DFT results

We ran r2SCAN+rVV10 on cesium tin triiodide in Pnma, no. 62 (remark: it relaxed far from the starting structure) and found that its E_coh is 2.78 eV atom⁻¹.

We ran r2SCAN meta-GGA on Sc5Pb3 in P63/mcm, no. 193 and found that its E_coh is 4.17 eV atom⁻¹.

We ran r2SCAN meta-GGA on AlB2-type hafnium diboride and found that its E_coh is 7.32 eV atom⁻¹. Measurements on it find a cohesive energy of 7.24 eV per atom (hexagonal, atomization energy from thermochemical data at 298 K).

We ran r2SCAN+rVV10 on Cs2Ba3(P2O7)2 in P212121, no. 19 and found that its E_coh is 5.60 eV atom⁻¹.

When magnesiochromite (magnesium chromite) is calculated with r2SCAN+rVV10, the E_coh is 5.64 eV atom⁻¹.

When hcp gadolinium metal is calculated with r2SCAN+rVV10, the E_coh is 4.29 eV atom⁻¹. As measured, it has a cohesive energy of 398 kJ/mol (heat of atomisation).

We ran r2SCAN meta-GGA on rhombohedral perovskite caesium germanium chloride and found that its E_coh is 3.23 eV atom⁻¹.

We ran r2SCAN meta-GGA on spinel iron(II) orthogermanate and found that its E_coh is 5.03 eV atom⁻¹.